Calculated properties

GaIn3La2Zn4 (P-4m2); r2SCAN meta-GGA; small-sphere absorption in water over the 400–700 nm range: 13 μm²/μm³; small-sphere absorption in water over the 700–1350 nm range: 5.0 μm²/μm³
CrNbSi (P-62m); r2SCAN meta-GGA; stiffness matrix element C11: 317 GPa; stiffness matrix element C12: 92.4 GPa; stiffness matrix element C13: 116 GPa; stiffness matrix element C33: 283 GPa; stiffness matrix element C44: 132 GPa
Au2Ca5In (I4/mcm); r2SCAN meta-GGA; CIELAB lightness L*: 84; a* value: -1; CIE b*: -2; CIELAB chroma: 2
Mg14ZnAlO16 (Pmmm); r2SCAN meta-GGA; Zn 3d PDOS at E_F (states/eV/Zn atom): 0.002; Al 3p PDOS at E_F (states/eV/Al atom): 0.006; O 2p PDOS at E_F (states/eV/O atom): 0.009